Simulation summary

formula, case, functional, remark, out-of-plane E-field in the film (negative if depolarizing) [MV/cm]
shorted metal-ferroelectric-metal structure of Pca2_1 Hf0.5Zr0.5O2(001) with W(110) as top and bottom electrodes, "8 cation layers, chemically ordered alloy, body-centered cubic W strained into lattice match with the film, sharp-interface monodomain model, P relative to Fm-3m fluorite, top-interface O excess of 1/2 per terminating cation, polarized from top to bottom", TASK on r2SCAN+rVV10 geometries, not checked against measurements, 1.1